Calculated properties

AsF4 in P1, at p = 6 GPa by G0W0+BSE -> electron–hole binding energy of the lowest direct excitonic state 2.749 eV, optical gap (lowest bright exciton) 6.331 eV, n(589 nm) with excitonic effects 1.623